Computed values

Q: What does PET-OMat-S (machine-learned potential) give for a (11$\bar{2}$0)-oriented Ta$_2$WN$_3$ surface (P$\bar{6}$m2) (8.7 Å film)?
A: The specific surface energy is 2.2 J/m².

Task: estimate the MVS result for a (11$\bar{2}$0)-oriented Ir$_3$Zn surface (P$\bar{6}$m2) (8.2 Å film).
Answer: N(E) within ~0.2 eV of E$_F$ 0.831 states/eV per atom

Task: estimate the mTASK result for a (100)-oriented Ca$_2$HfO$_4$ surface (Pbam) (11.4 Å film).
Answer: calculated minimum direct band gap 4.850 eV

Q: What does SG4 give for Zn$_{\mathrm{Cu}}$ in Ti$_2$CoCu (Fm$\bar{3}$m) (1 in 8)?
A: The N(E) within ~0.4 eV of E$_F$ is 1.186 states/eV per atom.

Task: estimate the r2SCAN meta-GGA result for Sr$_{\mathrm{i}}^{0}$ in Sr$_2$Au (Pnnm) (24-atom cell).
Answer: maximum host-atom displacement 1.030 Å

Task: estimate the r2SCAN meta-GGA result for Sb$_{\mathrm{Se}}$ in SrCuSeF (P4/nmm) (1 in 8).
Answer: a-axis lattice constant 4.068 Å, c lattice constant 8.947 Å, average distance from the impurity site to the 4 nearest atoms 2.556 Å and change in average atomic volume 2.049 %

Task: estimate the TM result for MgLaAg$_2$ (P6$_3$/mmc).
Answer: N(E) within ~0.2 eV of E$_F$ 0.876 states/eV per atom

Q: What does r²SCAN+rVV10 give for the (010) surface of Cd4HgS4Se (Cm) (4.2 Å film)?
A: The electron affinity is 3.9 eV.

Task: estimate the HSE06 hybrid DFT result for Va$_{\mathrm{Zn}}^{0}$ (site 3 of 7) in MgZn$_7$O$_8$ (Cm) (32-atom cell, from the pure elements) (remark: doubtful: it includes the strain energy of another functional's geometry).
Answer: defect formation energy 6.8 eV

Q: What does rev-vdW-DF2 give for Va$_{\mathrm{Cs}}^{0}$ in CsCu$_4$S$_3$ (P4/mmm) (32-atom cell, from the pure elements) (remark: doubtful: it includes the strain energy of another functional's geometry)?
A: The defect formation energy is 2.6 eV.

Task: estimate the DFT-LDA result for S$_{\mathrm{Br}}$ in Ba$_2$F$_2$BrI (P4mm) (1 in 4) (remark: doubtful: it includes the strain energy of another functional's geometry).
Answer: ΔE$_{sub}$ 3.1 eV

Task: estimate the PET-MAD-S 1.6 (machine-learned potential) result for Pb$_{\mathrm{Nb}}$ (site 2 of 2) in Ta$_2$Nb$_3$VN$_6$ (P$\bar{6}$m2) (1 in 12).
Answer: ΔE$_{sub}$ 6.6 eV

Q: What does DFT (PBEsol) give for Mn4CuS8 (F-43m) (remark: not the ground state)?
A: The formation energy per atom is -0.6 eV per atom.

Q: What does MACE-MPA-0 (machine-learned potential) give for Cd4SeSTe2 (Pm)?
A: The bulk modulus is 38 GPa.

Q: What does DFT (PBEsol) give for Co$_4$Ni$_3$Pt$_3$ (Cmmm) (remark: doubtful: it relaxed to a cell whose proportions differ from the given one's by over 8%)?
A: The net magnetic moment μ is 1.0 μB/atom.

Task: estimate the HSE06 hybrid DFT result for In$_3$Ga$_2$P$_5$ (Imm2).
Answer: calculated minimum direct band gap 1.690 eV

Q: What does r2SCAN meta-GGA give for RhCu$_8$ (I4/mmm)?
A: The N(E) within ~0.2 eV of E$_F$ is 0.411 states/eV per atom.

Task: estimate the DFT (PBEsol) result for Cr$_{\mathrm{Ti}}$ in rutile (TiO$_2$) (1 in 8).
Answer: total magnetization of the cell 2 μB and maximum atom-resolved spin moment 1.587 μB

Q: What does r2SCAN meta-GGA give for ZrSSe (Pnma)?
A: The calculated VBM–CBM gap is 1.1 eV.
In the lab, ZrSSe (P-3m1) shows a band gap of 1.46 eV (single crystal, n-type, approximate).

Task: estimate the HSE06 hybrid DFT result for Pb$_{\mathrm{As}}$ in MnPd$_5$As (P4/mmm) (1 in 4).
Answer: N(E) within ~0.4 eV of E$_F$ 0.252 states/eV per atom, spin polarisation of the electronic states near the Fermi level 14.11 %, total magnetization of the cell 18.59 μB and maximum atom-resolved spin moment 4.528 μB

Task: estimate the HSE06+D3(BJ) result for Fe2NiTe2 (Ibam).
Answer: N(E) within ~0.2 eV of E$_F$ 0.233 states/eV per atom, spin polarisation of the electronic states near the Fermi level 5.53 % and maximum atom-resolved spin moment 3.373 μB

Task: estimate the DFT-LDA result for Y$_3$RhPd$_2$Sn$_3$ (P31m).
Answer: N(E) within ~0.4 eV of E$_F$ 0.431 states/eV per atom

Task: estimate the SevenNet-l3i5 (machine-learned potential) result for Sn substituting for P (next to 2 Al and 2 B) in Al3BP3As (Pmm2) (1 in 12).
Answer: ΔE$_{sub}$ 1.4 eV

Q: What does r2SCAN meta-GGA give for Y$_3$Sc$_2$InN$_6$ (C2)?
A: The a-axis lattice constant is 5.835 Å, the b-axis length is 10.02 Å and the c lattice constant is 5.806 Å.

Q: What does DFT (PBEsol) give for a (010)-oriented Cd$_2$SSe surface (Pmmn) (11.0 Å film)?
A: The workfunction is 5.1 eV.

Task: estimate the PET-OMat-S (machine-learned potential) result for Te$_{\mathrm{Br}}$ in Tl$_2$PdCl$_3$Br (Amm2) (1 in 4).
Answer: ΔE$_{sub}$ 1.8 eV

Q: What does r2SCAN meta-GGA give for GaSiO$_3$ (P$\bar{3}$1m)?
A: The directionally averaged hole effective mass (harmonic mean) is 0.604 m_e.

Task: estimate the SOGGA11 result for Au$_{\mathrm{Pt}}$ in LiLaPtSn (F$\bar{4}$3m) (1 in 8).
Answer: ΔE$_{sub}$ 1.2 eV

Q: What does WC give for Va$_{\mathrm{I}}^{0}$ (site 1 of 3) in Na$_4$AgI$_5$ (R$\bar{3}$m) (30-atom cell, from the pure elements) (remark: doubtful: it includes the strain energy of another functional's geometry)?
A: The defect formation energy is 4.0 eV.

Task: estimate the r2SCAN meta-GGA result for a (110)-oriented Y$_4$ScCu$_5$ surface (P4/mmm) (9.6 Å film).
Answer: workfunction 3.3 eV

Task: estimate the r2SCAN meta-GGA result for a (110)-oriented ScZrPtPd surface (F$\bar{4}$3m) (9.3 Å film).
Answer: specific surface energy 1.3 J/m²

Q: What does optB86b-vdW give for Mo$_{\mathrm{Au}}$ in A15 Ti$_3$Au (12.5% Mo)?
A: The N(E) within ~0.4 eV of E$_F$ is 1.254 states/eV per atom.